Calculated properties

Co2P2O7 (P2_1/c, No. 14), (010) face, 14.5 Å film by MS-PBEl (remark: not the ground state) → largest local spin magnetic moment μ_spin 2.736 μ_B
Sc2HfIn (P4/mmm), Zr substituting for Sc, 1 in 16 by DFT-r2SCAN → electronic density of states near the Fermi level (within about 0.4 eV) 0.928 states/eV per atom
Cr3C2 (Cmcm, No. 63), tungsten on the chromium site (site 1 of 2), 1 in 18 by DFT-HSE06 (remark: doubtful: it includes the strain energy of another functional's geometry) → substitution energy E_sub -0.15 eV
CsK2AsO4 (I-42m, No. 121), (100) face, 12.7 Å film by DFT-PBEsol → surface formation energy 0.31 J/m²
Ru2Ge3 (P-4c2, No. 116), zinc on the germanium site (5-fold site), 1 in 24 by DFT-r2SCAN → substitution energy E_sub 1.40 eV
CoPtGe2 (P2_1/m, No. 11), neutral germanium vacancy (6-fold site), 32-atom cell by DFT-PBEsol → electronic density of states near the Fermi level (within about 0.4 eV) 0.475 states/eV per atom
La3O4At (P4/mmm, No. 123), sulfur on the oxygen site, 1 in 16 by DFT-HSE06 → theoretical largest gap near EF 3.091 eV, theoretical energy separation between the highest filled and lowest empty states 3.091 eV
Al3B3N3SbP2 (P31m, No. 157) by DFT-r2SCAN → average volume per atom 12.3 Å³ per atom